Computed values

When As4GeMgSiZn [I-4] (-1.2% uniaxial strain along [110]) is calculated with PBEsol+D3(BJ), the calculated min. direct gap is 0.963 eV.
We ran r²SCAN on PdGa2Br4Cl2 [I4/mmm] and found that its calculated min. direct gap is 0.653 eV.
When tetragonal CHN [I4mm] is calculated with HLE17, the calculated min. direct gap is 7.763 eV.
We ran HSE06 on HfPbRb2Se4 [P2/m] (on the lattice of K2PbHfSe4) and found that its calculated min. direct gap is 1.274 eV.